Simulation summary

r2SCAN+rVV10 run on YZrSb2 (R-3m) finished: volume-normalised absorption cross-section of a small spherical particle in water over 400–700 nm = 13 μm²/μm³, volume-normalised absorption cross-section of a small spherical particle in water over 700–1350 nm = 8.8 μm²/μm³
r2SCAN run on La2PtO4 (I4/mmm) finished: Vzz(La) = 3.02 ×10²¹ V/m², (Vxx − Vyy)/Vzz at the La site = 0.00, La NQCC (absolute value) = 15.1 MHz, maximum lanthanum nuclear quadrupole resonance (NQR) frequency = 3.23 MHz
r2SCAN run on La2Cu3Ga (Pmm2) finished: ρλ product along the least favorable axis = 25.3 ×10⁻¹⁶ Ω m²
r2SCAN+rVV10 shifted to the HSE06 gap run on Rb3SnBr6 (R-3) finished: ordinary index no at 589 nm (E ⊥ c) = 1.85, refractive index along the c axis at 589 nm = 1.82
r2SCAN run on Rh6Zn5Ge (Cmmm) (remark: metallic, and in good metals electrons carry most of the heat) finished: K/μ = 2.26, P-wave velocity VP = 5.50 km s⁻¹, shear wave velocity = 2.90 km s⁻¹, average sound speed v_avg = 3.24 km s⁻¹, characteristic Debye temperature Θ = 407 K, κL,min = 1.1 W/m-K
r2SCAN run on Sc2AgAl3 (Fmmm) finished: saturation magnetic polarisation Js = 0.031 T, spin polarisation at the Fermi level = -5 %
r2SCAN run on Nd2ScSi2 (P4/mbm) (remark: metallic, and in good metals electrons carry most of the heat) finished: K/μ = 1.40, P-wave velocity VP = 5.36 km s⁻¹, shear wave velocity = 3.24 km s⁻¹, average sound speed v_avg = 3.58 km s⁻¹, characteristic Debye temperature Θ = 369 K, κL,min = 0.79 W/m-K
r2SCAN+rVV10 run on Ba2LuAlSe5 (P-1) finished: number of 4p electrons per selenium atom in filled states = 5.0, occupied Se 4p band centre relative to the VBM = -1.74 eV
r2SCAN+U run on LaCu3Rh4O12 (Im-3) finished: interband contribution to ε2 at 0.5 eV = 17, interband contribution to ε2 at 0.75 eV = 8.9, interband contribution to ε2 at 1 eV = 3.7, interband contribution to ε2 at 1.25 eV = 1.9, interband contribution to ε2 at 1.5 eV = 1.0, interband contribution to ε2 at 2 eV = 7.6
r2SCAN run on Pd6In2Bi (P-62m) finished: number of 6s electrons per bismuth atom in filled states = 1.7, bismuth 6s band centre (filled states only, Fermi level at zero) = -11.43 eV, number of 6p electrons per bismuth atom in filled states = 3.1, bismuth 6p band centre (filled states only, Fermi level at zero) = -4.13 eV
r2SCAN+U run on EuNiB3O7 (Cmme) finished: DOS at EF = 0.22 per eV per atom
r2SCAN run on ullmannite-type PdSbS finished: number of 3p electrons per sulfur atom in filled states = 4.6, sulfur 3p band centre (filled states only, Fermi level at zero) = -3.94 eV